{"formula": "Ti2Fe3P2", "sg": "R3m", "xc": "PBEsol+U", "remark": "without LO-TO splitting", "highest Γ-point phonon frequency [cm^-1]": 386}
{"formula": "La2PdSi3", "sg": "Pmm2", "xc": "PET-MAD-S 1.6 (machine-learned potential)", "remark": "without LO-TO splitting", "highest Γ-point phonon frequency [cm^-1]": 379}
{"formula": "Nb4Ni4SiGe3", "sg": "I4mm", "case": "+0.75% uniaxial strain along [110]", "xc": "r2SCAN", "remark": "without LO-TO splitting", "highest Γ-point phonon frequency [cm^-1]": 396}
{"formula": "InGa3NP2As", "sg": "Pmm2", "case": "+3% equibiaxial strain in (001)", "xc": "PBEsol", "remark": "without LO-TO splitting", "highest Γ-point phonon frequency [cm^-1]": 537}
{"formula": "Na3PO4", "sg": "I-42m", "xc": "PBEsol", "remark": "without LO-TO splitting", "highest Γ-point phonon frequency [cm^-1]": 979}
{"formula": "Tl2ZrCl4IBr", "sg": "Cm", "case": "+1.5% equibiaxial strain in (001)", "xc": "PBEsol", "remark": "without LO-TO splitting", "highest Γ-point phonon frequency [cm^-1]": 303}
{"formula": "ZrTaRh2", "sg": "P4/mmm", "xc": "HISS", "remark": "without LO-TO splitting", "highest Γ-point phonon frequency [cm^-1]": 189}
{"formula": "B2NP", "sg": "Pmc2_1", "case": "+3.6% equibiaxial strain in (001)", "xc": "r2SCAN", "remark": "without LO-TO splitting", "highest Γ-point phonon frequency [cm^-1]": 894}
{"formula": "ordered In2Sb0.5P0.5Bi", "sg": "I-4", "case": "+2% equibiaxial strain in (001)", "xc": "MACE-MPA-0 (machine-learned potential)", "remark": "without LO-TO splitting", "highest Γ-point phonon frequency [cm^-1]": 263}
{"formula": "SnPbGe3Si3", "sg": "Pm", "case": "-1.6% equibiaxial strain in (001)", "xc": "GFN1-xTB (tight binding)", "remark": "without LO-TO splitting", "highest Γ-point phonon frequency [cm^-1]": 340}
{"formula": "MoNi2Al", "sg": "P4/mmm", "case": "shear strain of +1.5% between the [110] and [001] directions", "xc": "HSE06", "remark": "without LO-TO splitting", "highest Γ-point phonon frequency [cm^-1]": 335}
{"formula": "Zr3AgZn2", "sg": "P4/mmm", "case": "-1.6% equibiaxial strain in (001)", "xc": "PET-MAD-S 1.6 (machine-learned potential)", "remark": "without LO-TO splitting", "highest Γ-point phonon frequency [cm^-1]": 190}
{"formula": "B1 yttrium nitride", "case": "shear strain of +2.4% between the [001] and [110] directions", "xc": "PBEsol", "remark": "without LO-TO splitting", "highest Γ-point phonon frequency [cm^-1]": 199}
{"formula": "Ba2CN2I2", "sg": "C2/m", "xc": "r2SCAN", "remark": "without LO-TO splitting", "highest Γ-point phonon frequency [cm^-1]": 2017}
{"formula": "ordered K0.4Li0.6I", "sg": "C2/m", "case": "shear strain of +5.4% between the [001] and [010] directions", "xc": "PBEsol", "remark": "without LO-TO splitting", "highest Γ-point phonon frequency [cm^-1]": 317}
{"formula": "KAlSe2", "sg": "R-3m", "xc": "PBEsol", "remark": "without LO-TO splitting", "highest Γ-point phonon frequency [cm^-1]": 358}